Within rev-vdW-DF2, the reaction SiCl3N(CH3)2* → N(CH3)2* + SiCl3* on Si-terminated PtSi(011) (axes b < a < c) is found to have a N-Si distance in the transition state (breaking bond) of 1.98 Å, a magnitude of the transition state's imaginary frequency (rigid slab) of 80 cm-1, a net Bader charge on the adsorbate in the transition state of -0.34 e and a zero-point correction to the forward barrier of -0.02 eV.
Within r2SCAN-D4//ωB97X-D3(BJ), gaseous TiMeCl2 (name: dichloro(methyl)titanium) (remark: not checked against measurements) is found to have a vertical ionization energy of 8.34 eV, an adiabatic ionization energy of 7.99 eV, a vertical electron affinity of 1.04 eV, an adiabatic electron affinity of 1.38 eV and an anion vertical detachment energy of 1.80 eV.
Within r2SCAN-D4//PBE0-D3(BJ), the gas-phase reaction SiCl(NMe2)3 → SiCl(NMe2)2 + NMe2 (remark: not checked against measurements) is found to have a bond dissociation enthalpy at 298 K of 370.6 kJ/mol.
Within ωB97M-V/SMD//B3LYP-D4, the first transition state in the aqueous cleavage of the Si-O bond of Si(OH)3-OAl(OH)2(H2O) (a cluster model of a silicate of Al) by acid hydrolysis with H3O⁺ (3 further explicit waters, etchant at 1 mol/L, associative path; at this point: Si-O forms and 2 H transfers) is found to have a Si-O Wiberg bond order (bond to the leaving group) of 0.55, an intrinsic atomic orbital charge on the central Si of 1.92 e, an intrinsic atomic orbital charge on the leaving O of -0.89 e and a Si-O Wiberg bond order (forming bond) of 0.21.
Within r²SCAN, the nearest metal to an H on metal at an O vacancy holding one H (charge +1) in amorphous Ga-Zn oxide (Ga:Zn = 1:5) (remark: such values missed their lab check; a learned potential made the glass; some sites include a lasting rearrangement of the glass) is found to have a size of the quadrupole coupling C_Q of ⁶⁷Zn (mean over 4 sites where that is Zn) of 14.8 MHz, a size of the quadrupole coupling C_Q of ⁶⁷Zn (lowest of 4 sites where that is Zn) of 11.0 MHz, a size of the quadrupole coupling C_Q of ⁶⁷Zn (highest of 4 sites where that is Zn) of 17.1 MHz and a scatter (1σ) of the size of the quadrupole coupling C_Q of ⁶⁷Zn (over 4 sites where that is Zn) of 2.6 MHz.
Within DD-r2SCAN, Ge on Zr's site in monoclinic ZrO2 (space group P21/c) (in its lowest form at each charge) (remark: not checked against measurements) is found to have a relaxation volume (charge -2, Fermi level at the valence band top) of 12.3 Å³, a relaxation volume (charge -2, Fermi level at the conduction band bottom) of 11.7 Å³, a slope of the formation energy with tensile biaxial strain in the (001) plane (charge -2, Fermi level at the valence band top) of -174 meV/% and a slope of the formation energy with tensile strain under uniaxial stress along [100] (charge -2, Fermi level at the valence band top) of -156 meV/%.
Within PBE0-D3(BJ)//ωB97X-D3(BJ), the gas-phase reaction WF6 + C6H5OH → W(OC6H5)F5 + HF (second reactant: a molecular model of a phenolic hydroxyl; surface modeled: an oxidised carbon mask, or a resist) (remark: not checked against measurements) is found to have an activation enthalpy at 298 K (from separated reactants, singlet path) of 68.7 kJ/mol.
Within scalar-relativistic r2SCAN, an isolated pair of neutral Cr and Kr atoms (lowest electronic state found, positive if the Kr end is positive) is found to have a dipole moment (0.25 Å apart) of 0.96 D, a dipole moment (0.3 Å apart) of 1.57 D, a dipole moment (0.35 Å apart) of 1.62 D, a dipole moment (0.4 Å apart) of 2.50 D, a dipole moment (0.45 Å apart) of 1.97 D and a dipole moment (0.5 Å apart) of 3.43 D.